Computed values

* ErMn2 in P63/mmc: DFT-r2SCAN perceptual lightness L* 76, CIELAB a* (+ red, − green) 2, yellowness (b*) 3, C* 4
* tetragonal Sr4TlSb3O in I4/mcm: r²SCAN+rVV10 perceptual lightness L* 67, CIELAB a* (+ red, − green) 7, yellowness (b*) 2, C* 7
* tetragonal Pd5In2Sn intermetallic in I4/mmm: DFT-r2SCAN perceptual lightness L* 75, CIELAB a* (+ red, − green) 6, yellowness (b*) 7, C* 9
* orthorhombic Nb2Au intermetallic in Fmmm: DFT-r2SCAN perceptual lightness L* 82, CIELAB a* (+ red, − green) 2, yellowness (b*) 2, C* 3
* Ca2Mg17 in R-3m: DFT-r2SCAN perceptual lightness L* 94, CIELAB a* (+ red, − green) -1, yellowness (b*) 0.00, C* 1
* tetragonal scandium iridium platinum silicide Sc2Ir3PtSi4 in P-4m2: DFT-r2SCAN perceptual lightness L* 74, CIELAB a* (+ red, − green) 5, yellowness (b*) 5, C* 7
* orthorhombic YNi2Cu10 intermetallic in Fmmm: DFT-r2SCAN perceptual lightness L* 83, CIELAB a* (+ red, − green) -1, yellowness (b*) 3, C* 3
* hexagonal La3AuAl3Sn2 intermetallic in P-62m: DFT-r2SCAN perceptual lightness L* 79, CIELAB a* (+ red, − green) 2, yellowness (b*) 0.00, C* 2
* orthorhombic strontium silver gallium silicide SrAgGa2Si in Imm2: DFT-r2SCAN perceptual lightness L* 78, CIELAB a* (+ red, − green) -4, yellowness (b*) -4, C* 6
* La4GeTeS2 in P2/m: r²SCAN+rVV10 perceptual lightness L* 58, CIELAB a* (+ red, − green) 2, yellowness (b*) -1, C* 2
* La4Rh3Zn in Pmm2: DFT-r2SCAN perceptual lightness L* 78, CIELAB a* (+ red, − green) 0.00, yellowness (b*) 2, C* 2
* tetragonal lanthanum nickel palladium antimonide La2Ni3PdSb4 in P-4m2: DFT-r2SCAN perceptual lightness L* 75, CIELAB a* (+ red, − green) 0.00, yellowness (b*) 5, C* 5
* monoclinic strontium calcium yttrium telluride Sr2CaYTe4 in P2/m: r²SCAN+rVV10 perceptual lightness L* 47, CIELAB a* (+ red, − green) 0.00, yellowness (b*) -11, C* 11
* orthorhombic CuAu2Ga2 intermetallic in Cmc2_1: DFT-r2SCAN perceptual lightness L* 85, CIELAB a* (+ red, − green) 2, yellowness (b*) 1, C* 2
* tetragonal vanadium nickel silicide VNi9Si2 in P4/mmm: DFT-r2SCAN perceptual lightness L* 86, CIELAB a* (+ red, − green) -2, yellowness (b*) 4, C* 4
* monoclinic Ca2ZnAl3 intermetallic in Cm: DFT-r2SCAN perceptual lightness L* 82, CIELAB a* (+ red, − green) 0.00, yellowness (b*) 0.00, C* 0.00
* AgPd2AuO4 in P2/m: DFT-r2SCAN perceptual lightness L* 68, CIELAB a* (+ red, − green) 6, yellowness (b*) 10, C* 12
* monoclinic La8CuAu2 intermetallic in C2/m: DFT-r2SCAN perceptual lightness L* 86, CIELAB a* (+ red, − green) -1, yellowness (b*) 3, C* 4
* kagome metal CsTi3Bi5: r²SCAN+rVV10 perceptual lightness L* 69, CIELAB a* (+ red, − green) -5, yellowness (b*) 1, C* 5
* orthorhombic magnesium iridium germanide MgIr2Ge in Cmcm: DFT-r2SCAN perceptual lightness L* 77, CIELAB a* (+ red, − green) 1, yellowness (b*) 2, C* 2
* stannite Ag2ZnSnTe4: r²SCAN+rVV10 perceptual lightness L* 60, CIELAB a* (+ red, − green) 2, yellowness (b*) -6, C* 6
* cubic CaThRh4 intermetallic in F-43m: DFT-r2SCAN perceptual lightness L* 81, CIELAB a* (+ red, − green) 7, yellowness (b*) 5, C* 9
* monoclinic Zr2Au6In intermetallic in C2/m: DFT-r2SCAN perceptual lightness L* 78, CIELAB a* (+ red, − green) -1, yellowness (b*) 2, C* 2
* Zr2TaMo3 in R-3m: DFT-r2SCAN perceptual lightness L* 84, CIELAB a* (+ red, − green) -2, yellowness (b*) 2, C* 3